{"formula": "W native oxide, modeled as a-WO₃ with 4.1 OH/nm²", "case": "reaction O-H* + HfCp2Me2 → O-Hf(C5H5)2Me* + CH4 (HfCp2Me2 = bis(cyclopentadienyl)dimethylhafnium), surface cell area 1.46 nm², p = 10 Pa", "xc": "transition-state theory on r2SCAN+rVV10", "remark": "not checked against measurements; one patch of a glass that a learned potential made", "Arrhenius activation energy for desorption of the gaseous product at 250 °C [eV]": 0.13, "log10(A_des / s⁻¹) for the gaseous product at 250 °C": 12.7, "log10(k_des/s⁻¹) of the gaseous product at 250 °C": 11.5}